formula & symmetry & theory & bulk modulus [GPa] \\
\hline
Ti15S28 & P-1 & r2SCAN+rVV10 & 52 \\
ReIr2 & Pnma, orthorhombic & r²SCAN & 395 \\
thallium niobate & P4mm, tetragonal & GGA-PBEsol & 58 \\
NbVO5 & P4/n, tetragonal & r2SCAN+rVV10 & 51 \\
NaSnP & P-3m1, trigonal & r2SCAN+rVV10 & 37 \\
VAsO3 & Pnma & r2SCAN+U & 156 \\
Ca8Ge11MoO32 & C2 & r²SCAN & 146 \\
BaNiP & Cmce & r²SCAN & 70 \\